Simulation summary

WZrSiGe [Pmm2, No. 25] / r²SCAN / ρ<sub>calc</sub>: 9.140 g/cc / mean NN distance: 2.605 angstrom / a-axis lattice constant: 3.315 angstrom / b-axis lattice constant: 7.851 angstrom / length of lattice vector c: 5.246 angstrom / Zr-site bond length averaged over the 12 nearest neighbours: 2.951 angstrom
calcium dibromide [Fm-3m, No. 225] / HSE / ρ<sub>calc</sub>: 3.639 g/cc / mean NN distance: 3.094 angstrom / a-axis lattice constant: 7.146 angstrom / Ca-site bond length averaged over the 8 nearest neighbours: 3.094 angstrom [measured: CaBr2 (Pnnm): density 3.353 g/cm³ (given as specific gravity)]
Ti<sub>3</sub>Al<sub>5</sub> [Pmmm, No. 47] / r²SCAN / ρ<sub>calc</sub>: 3.651 g/cc / mean NN distance: 2.751 angstrom / a-axis lattice constant: 3.897 angstrom / b-axis lattice constant: 4.024 angstrom / length of lattice vector c: 8.077 angstrom / Al-site bond length averaged over the 12 nearest neighbours: 2.818 angstrom
BaSnN2 [P4/nmm] / r²SCAN / ρ<sub>calc</sub>: 6.594 g/cc / mean NN distance: 2.228 angstrom / a-axis lattice constant: 4.109 angstrom / length of lattice vector c: 8.472 angstrom / average Sn-site bond length (first coordination sphere): 2.024 angstrom
MgCdO<sub>2</sub> [Pmmn, No. 59] / r²SCAN / ρ<sub>calc</sub>: 6.195 g/cc / mean NN distance: 2.143 angstrom / a-axis lattice constant: 3.119 angstrom / b-axis lattice constant: 4.513 angstrom / length of lattice vector c: 6.427 angstrom / shortest interatomic distance involving Cd: 2.262 angstrom
Y<sub>8</sub>Ru<sub>2</sub>CoNi [P422, No. 89] / r²SCAN / ρ<sub>calc</sub>: 5.929 g/cc / mean NN distance: 2.924 angstrom / a-axis lattice constant: 6.815 angstrom / length of lattice vector c: 6.217 angstrom / average distance between Co and its 10 nearest neighbours: 2.954 angstrom / average distance between Ni and its 10 nearest neighbours: 2.996 angstrom
strontium dibromide [P4<sub>2</sub>/mnm, No. 136] / HSE / ρ<sub>calc</sub>: 3.451 g/cc / mean NN distance: 3.063 angstrom / a-axis lattice constant: 7.126 angstrom / length of lattice vector c: 4.689 angstrom / Sr-site bond length averaged over the 6 nearest neighbours: 3.065 angstrom [measured: SrBr2 (P4/n): density 4.2 g/cm³ (297 K)]
Pd2Ag3 [R-3m] / r²SCAN / ρ<sub>calc</sub>: 11.00 g/cc / mean NN distance: 2.821 angstrom / a-axis lattice constant: 2.841 angstrom / length of lattice vector c: 34.75 angstrom / Pd-site bond length averaged over the 12 nearest neighbours: 2.832 angstrom